DFT results

| formula | space group | theory | result |
|---|---|---|---|
| Rb2MoO2F4 | Ama2 | at 0 K, r2SCAN | largest clamped electro-optic coefficient 2.42 pm/V; maximum clamped n³r/ε (ε along the applied field) 1.46 pm/V; maximum clamped electro-optic figure of merit n³r 9.5 pm/V |
| BaKNbO₄ | Cmc2₁, no. 36 | at 0 K, r2SCAN | largest clamped electro-optic coefficient 28.81 pm/V; maximum clamped electro-optic figure of merit n³r 241.2 pm/V; maximum clamped n³r/ε (ε along the applied field) 6.77 pm/V |
| BrClCs₂F₂ | R-3m, no. 166 | at 0 K, the Pockels tensor | largest clamped electro-optic coefficient 0.00 pm/V; clamped n³r/ε in the optimal direction (ε parallel to the applied field) 0.00 pm/V; maximum n³r (clamped) 0.00 pm/V |
| yttrium orthoaluminate (YAlO₃) | R-3c, no. 167 | at 0 K, the Pockels tensor | largest clamped electro-optic coefficient 0.00 pm/V; maximum clamped n³r/ε (ε along the applied field) 0.00 pm/V; maximum clamped electro-optic figure of merit n³r 0.0 pm/V |
| Na2CaTiS4 | P2 | at 0 K, r2SCAN | largest clamped electro-optic coefficient 21.93 pm/V; maximum n³r (clamped) 356.4 pm/V; maximum clamped n³r/ε (ε along the applied field) 20.60 pm/V |
| F₂NaNbO₂ | Pc, no. 7 | at 0 K, r2SCAN | largest clamped electro-optic coefficient 55.44 pm/V; maximum n³r (clamped) 394.2 pm/V; maximum clamped n³r/ε (ε along the applied field) 17.53 pm/V |
| AgI | F-43m | at 0 K, r2SCAN | largest clamped electro-optic coefficient 5.96 pm/V; maximum n³r (clamped) 59.4 pm/V; clamped n³r/ε in the optimal direction (ε parallel to the applied field) 9.06 pm/V |
| O₆SbTlW | Ima2, no. 46 | at 0 K, r2SCAN | largest clamped electro-optic coefficient 7.78 pm/V; maximum clamped n³r/ε (ε along the applied field) 4.12 pm/V; maximum clamped electro-optic figure of merit n³r 69.9 pm/V |
| barium zincate (BaZnO₂) | P3₁21, no. 152 | at 0 K, r2SCAN | largest clamped electro-optic coefficient 4.14 pm/V; maximum clamped electro-optic figure of merit n³r 31.4 pm/V; maximum clamped n³r/ε (ε along the applied field) 2.38 pm/V |
| rubidium germanium chloride (RbGeCl₃) | R3m, no. 160 | at 0 K, r2SCAN | largest clamped electro-optic coefficient 24.45 pm/V; maximum clamped electro-optic figure of merit n³r 154.4 pm/V; maximum clamped n³r/ε (ε along the applied field) 12.95 pm/V |
| Rb2MgSiO4 | I-4 | at 0 K, LDA | largest clamped electro-optic coefficient 2.53 pm/V; maximum n³r (clamped) 12.3 pm/V; maximum clamped n³r/ε (ε along the applied field) 1.24 pm/V |
| BaNNbO₂ | Pmc2₁, no. 26 | at 0 K, r2SCAN | largest clamped electro-optic coefficient 23.20 pm/V; maximum n³r (clamped) 330.5 pm/V; clamped n³r/ε in the optimal direction (ε parallel to the applied field) 14.80 pm/V |